Computed values

## Pb3VO4F in I4/mcm, tetragonal
PBE+U results
a-axis lattice constant: 6.932 angstrom
c: 11.96 angstrom

## BaTiO3 in Amm2, -1.2% biaxial strain in the (100) plane
rigid-ion Morse (force field) results
remark: doubtful
lowest zone-centre optic mode frequency (negative when imaginary): 194.0 cm^-1